Simulation summary

(100) lead monoxide surface (P212121), 7.9 Å film | PBEsol | VBM depth below vacuum 4.28 eV
FeGeO3 clinopyroxene (C2/c), (001) surface, 5.0 Å film | r2SCAN+rVV10 | VBM depth below vacuum 4.89 eV
(11-20) MgCa2O3 surface (P-3m1), 9.7 Å film | rev-vdW-DF2 | VBM depth below vacuum 4.15 eV
(010) PtBa6S5 surface (C2/m), 6.7 Å film | r2SCAN+rVV10 | VBM depth below vacuum 3.68 eV
titanium(IV) sulfide, two-dimensional crystal | MS1 | VBM depth below vacuum 6.09 eV
(001) β-zinc molybdate surface, 4.9 Å film | LDA | VBM depth below vacuum 8.15 eV
Hf3S3Se2Te (Cm), two-dimensional crystal, 2 layers | HSE06+D3 (remark: doubtful) | VBM depth below vacuum 5.45 eV
(110) rock-salt lead(II) telluride surface, 9.1 Å film | r²SCAN | VBM depth below vacuum 4.93 eV; vs experiment: PbTe (Fm-3m): ionisation energy = 5 eV (photoemission threshold)
vacancy-ordered double perovskite K2TiCl6 (Fm-3m), (111) surface, 22.5 Å film | HSE06 | VBM depth below vacuum 7.69 eV
gold monoiodide (C2/m), two-dimensional crystal, 2 layers | MS0 | VBM depth below vacuum 4.79 eV
CdHg4SSe4 (I-4m2), (100) surface, 4.3 Å film | HISS | VBM depth below vacuum 6.21 eV
Cs3TaO4 (I-42m), (100) surface, 6.1 Å film | r2SCAN+D3(BJ)-ATM | VBM depth below vacuum 4.03 eV
(010) Li3Cs2Br5 surface (C2/m), 4.3 Å film | HISS+SOC | VBM depth below vacuum 7.62 eV
(100) ZnAcPO surface (P4/nmm), 18.3 Å film | HSE06 | VBM depth below vacuum 4.03 eV
MnZnF4 (P21/c), (010) surface, 9.6 Å film | PBEsol (remark: not the ground state) | VBM depth below vacuum 5.66 eV
(11-20) Zn4HgS3Te2 surface (R3m), 4.1 Å film | HSE12 | VBM depth below vacuum 6.47 eV